Computed values

Heusler Ru2TiAl (Fm-3m) by DFT (r2SCAN) -> spectral bandwidth of optical hyperbolicity 0.00 eV, C* 2, color coordinate L* 76, a* -1, CIE 1976 colour parameter b* -2, minimum plasma frequency over polarization directions 4.84 eV
tetragonal Be1 S2 Zn1 (I-42d, No. 122), bands: hse06, direction: fastest, kelvin: 300, field: 100, length: 50 by ensemble Monte Carlo (on r²SCAN's valleys corrected by HSE06) -> peak drift velocity vp of electrons 1.47 10⁷ cm/s, field E at which electron vd reaches 90% of v_max 120 kV/cm, relative decrease in electron velocity between the peak-velocity field and twice that field 13 %, electron drift velocity under an applied field of 100 kV/cm 1.23 10⁷ cm/s, ensemble-averaged electron energy at a field strength of 100 kV/cm 0.084 eV, average electron velocity over the first 50 nm at 100 kV/cm 1.17 10⁷ cm/s
monoclinic Ge2 Pt3 Sb1 (P2_1, No. 4) by DFT (r2SCAN) -> atomic volume 18.4 Å³ per atom
tetragonal Al2 Be1 O6 Si1 (I4_1/amd, No. 141), temperature: 300 by Boltzmann equation in r²SCAN -> lattice thermal conductivity (κxx + κyy + κzz)/3 at 300 K (r2SCAN, BTE) 37.95 W/(m·K), lattice thermal conductivity along the least conductive direction at 300 K (r2SCAN) 25.4 W/(m·K), lattice thermal conductivity anisotropy ratio κ_max/κ_min at 300 K (BTE, r2SCAN) 1.74, mean relative spectral width of the phonon modes at 300 K from Boltzmann transport theory at the r²SCAN level 0.49 %, coherence fraction κC/(κP + κC) at 300 K from r2SCAN BTE calculations 2.89 %
cubic As1 Pt1 Sb1 (P2_13, No. 198) by r²SCAN+rVV10 -> rigidity modulus 84 GPa, tensile modulus 210 GPa
tetragonal Cu2Se (cuprous selenide) (P42_12, No. 90) by hybrid DFT (HSE06) -> calculated electronic band gap 0.00 eV [measured: Cu2Se (phase not stated): band gap 1.2 eV (possibly direct)]
orthorhombic Sb2 Zn1 (Pbca, No. 61), (100) surface plane by DFT (r2SCAN) -> surface energy γ 0.29 J/m2
KCuMgSiS4 (Pc) by DFT (r2SCAN) -> mass density 2.68 g/cc, energy relative to competing phases 69 meV per atom, cohesive energy per atom 3.92 eV atom⁻¹
Sc3ReC4 (Immm) by DFT (r2SCAN) -> r2SCAN square-wire resistivity ρ (w = 8 nm, T = 300 K) 29.5 μΩ·cm
cubic Cd1 Mg3 S4 (P-43m, No. 215) by DFT (r2SCAN) -> atomic volume 23.3 Å³ per atom
orthorhombic As1 Ga1 Si4 (P2_12_12_1, No. 19) by r²SCANh, of the electrons alone, at long wavelengths -> optical anisotropy Δn 0.059, n 3.300
tetragonal Nb2 Ta1 Te1 (P4/nmm, No. 129) by r²SCAN+rVV10 -> net magnetization 0.00 Bohr magnetons per atom
trigonal Al1 Co2 Ge2 (P3m1, No. 156) by r²SCAN+rVV10 -> atomic volume 13.0 Å³ per atom
rhombohedral Al1 Ge1 Se1 (R-3m, No. 166) by r²SCAN+rVV10 -> mass density 4.08 g/cc, energy relative to competing phases 12 meV per atom, cohesive energy per atom 4.08 eV atom⁻¹
trigonal Al4 Ca1 La1 Si4 (P-3m1, No. 164) by DFT (r2SCAN) -> net magnetization 0.00 Bohr magnetons per atom
trigonal As1 P2 Ru3 Ti3 (P3, No. 143) by DFT-PBEsol -> logarithmically averaged phonon energy ħω_log 12.1 meV, London magnetic penetration depth of the defect-free crystal 142 nm, ξ0 (clean limit) 4 nm, relative width of the superconducting gap distribution on the Fermi surface 40 %, λ × mean-squared phonon energy 478 meV²
tetragonal F4 Li1 Mo1 O1 (P4/n, No. 85), temperature: 300 by r²SCAN+U+rVV10 (remark: without scattering by spins) -> lattice thermal conductivity along the most conductive direction at 300 K (BTE, r2SCAN+U) 4.00 W/(m·K), orientation-averaged κph at 300 K with all elements monoisotopic (Boltzmann transport, r2SCAN with a Hubbard U correction) 2.59 W/(m·K), κph,a (300 K, r2SCAN+U BTE) 1.85 W/(m·K), κ_lat,b (300 K, BTE, r²SCAN+U) 1.85 W/(m·K), r²SCAN+U Boltzmann transport lattice thermal conductivity κ_lat along [001] at 300 K 4.00 W/(m·K)
triclinic Ir1 Rh3 S6 (P-1, No. 2), (1-11) surface plane by r²SCAN+rVV10 -> surface energy γ 1.50 J/m2
monoclinic B9 Cd2 N9 (P2/m, No. 10) by DFT (r2SCAN) -> net magnetization 0.00 Bohr magnetons per atom
orthorhombic Al2 La1 O6 Y1 (Pmn2_1, No. 31), gap: G0W0 by r²SCAN with the gap of G0W0@r²SCAN, with independent particles -> largest principal value of the long-wavelength refractive index n∞ 1.91, single-oscillator energy E0 12.6 eV
ReB3 (P63/mmc), (10-11) surface by DFT (r2SCAN) -> surface energy γ 1.52 J/m2
CaMg2Hg6 (P-3m1) by DFT-PBEsol -> formation energy from the elements -0.31 eV atom⁻¹
tetragonal As2 O1 Sr4 (I4/mmm, No. 139) by hybrid DFT (HSE06) -> hole Fermi surface complexity factor (HSE06) 2.1, hole mass mh along the lowest-mass direction with the HSE06 hybrid functional 0.66 m0, mh* in the heaviest direction (HSE06) 1.47 m0, smallest HSE06-calculated vertical energy distance from the hole band to the next band near the VB edge 0.00 eV, assured hole complexity factor calculated with the HSE06 hybrid functional 2.1, assured m*_DOS,h (HSE06) 1.31 m0
tetragonal Mg1 Sb2 (I4_122, No. 98), (100) surface plane by r²SCAN+rVV10 (remark: may be polar) -> surface energy γ 0.64 J/m2